With r²SCAN+rVV10, we obtain for Bi2Ca2KCs (space group P4mm) a nearest-neighbour Ca–Bi distance of 3.21 angstrom, a nearest-neighbour Cs–Bi distance of 3.77 angstrom and a nearest-neighbour K–Bi distance of 3.79 angstrom.